Computed values

With r2SCAN+rVV10, we obtain for a top Fe atom (originally bonded to 5 F) carrying 2 CH3 (the surface has 2 F fewer) on FeF₃(011̄2) surface at its five-coordinated site (1.33 nm² supercell) (remark: a state may be metastable; its electronic state is in doubt) an atomic charge of Fe from Bader analysis of 1.75 e, a total Bader charge on the ligands of -0.10 e, an outward displacement Δz of the iron atom of 0.33 Å, a minimum Fe-surface bond length of 1.92 Å and a number of surface atoms still bonded to the Fe atom of 4.

With r2SCAN, we obtain for iron at an interstitial site in hafnium zirconate (P2₁, no. 4) (ordered alloy) a Bader charge of the Fe atom in charge state +5 of 1.87 e, a Bader charge of the Fe atom in charge state +4 of 1.70 e, a Bader charge of the Fe atom in charge state +3 of 1.46 e, a Bader charge of the Fe atom in charge state +1 of 0.93 e, a Bader charge of the Fe atom in charge state -1 of 0.36 e and a Bader charge of the Fe atom in charge state -2 of 0.03 e.